First-principles data

Task: estimate the PBE+D3(BJ) result for a (11-20)-oriented AlAsInP surface (space group R3m, #160) (film thickness 4.1 Å).
Answer: valence band maximum below the vacuum level 5.4 eV

Q: What does DFT-r2SCAN give for a (100) film of ZrTiO4 (about 10 Å thick, with Se for the outermost O)?
A: The valence band maximum below the vacuum level is 7.2 eV.